DFT results

r²SCAN predicts that NbRu3O8 (space group C2/m) (under 10 GPa pressure) has a calculated band gap E_g of 0.00 eV.
HISS predicts that Zr10CrW (space group P-1) (+1.6% biaxial strain in the (001) plane, other dimensions held) has a calculated band gap E_g of 0.00 eV.
MN15 gives Ga4GeSb2Te (space group Fmm2) (ordered, space group Fmm2) a calculated band gap E_g of 1.65 eV.
HSE12 predicts that half-Heusler TiPtGe (space group F-43m) has a calculated band gap E_g of 1.80 eV.
r²SCAN predicts that chalcopyrite-type CuPN2 has a calculated band gap E_g of 2.16 eV.
r2SCANh predicts that ZnSiP2 (space group Pna21) has a calculated band gap E_g of 2.31 eV. Experimentally, ZnSiP2 (chalcopyrite, I-42d) has a band gap of 2.05 eV (single crystal, 298 K, approximate value).
AM05 gives ZnCd4S4Se (space group P1) a calculated band gap E_g of 1.06 eV.
HSEsol gives AgAu7CuSn2 (space group Cm) (-1.5% [100] uniaxial strain) a calculated band gap E_g of 0.00 eV.
evGW0@PBEsol predicts that Sn3Br2I4 (space group P-3m1) (under 4 GPa pressure) has a calculated band gap E_g of 2.04 eV.
HSE predicts that Mn6GaSn (space group P4/mmm) (remark: not the ground state) has a calculated band gap E_g of 0.00 eV.
AM05 gives CaAgTeF (space group P4/nmm) (ε = +1% along [001], all other strain components zero) a calculated band gap E_g of 1.21 eV.
HSE predicts that In2SnS (space group I-42d) ((001) plane strained biaxially by +4.5%, remaining dimensions unchanged) has a calculated band gap E_g of 0.00 eV.
LDA predicts that Cd2SeTe (space group P3m1) ([0001], [11-20] shear strain component = +1.5%) (remark: doubtful: the gap is so narrow that the bands may be crossed or inverted) has a calculated band gap E_g of 0.07 eV.
LDA gives La3Ni2S6 (space group I4/mmm) (-1.2% biaxial strain in the (001) plane) a calculated band gap E_g of 0.00 eV.
GGA-PBEsol gives La2Y2PtCu3 (space group Cm) a calculated band gap E_g of 0.00 eV.
rVV10 gives C4H10Br2CuN10 (space group P-1) (at 2 GPa) (remark: doubtful: two programs disagree under rVV10) a calculated band gap E_g of 0.72 eV.
optPBE-vdW gives Y2RuZnC (space group P4/mmm) a calculated band gap E_g of 0.00 eV.
evGW@r2SCAN predicts that germanium dioxide (space group P21/c) (fixed TiO2 cell) has a calculated band gap E_g of 3.95 eV. Experimentally, unstrained GeO2 (amorphous) has an optical gap of 5.6 eV (absorption edge, fused glass).
r²SCAN gives YSc3In2N6 (space group Amm2) ((001) biaxial strain, ε = -3.6%) a calculated band gap E_g of 1.12 eV.
B3PW91 gives CaInAlSe4 (space group I-4) a calculated band gap E_g of 3.63 eV.
HSE gives Ga2SiGeO6 (space group P31m) (at 9 GPa) a calculated band gap E_g of 5.27 eV.
LDA predicts that paramontroseite vanadium dioxide (space group Pnma) (ε = +2% along [001], all other strain components zero) has a calculated band gap E_g of 0.00 eV. When unstrained VO2 (monoclinic M1, P21/c) is measured, the band gap is 0.7 eV (approximate, insulating phase below 68 C).
HSEsol gives URuSn5 (space group P4/mmm) a calculated band gap E_g of 0.00 eV.
DD-RSH-CAM gives GaAl3P2As2 (space group C2) a calculated band gap E_g of 1.95 eV.